DFT results

Al9Pt2Sr (P6/mmm) was studied in MACE-MPA-0 (machine-learned potential) (remark: without LO-TO splitting), where its highest optical phonon frequency at Γ equals 478 cm-1.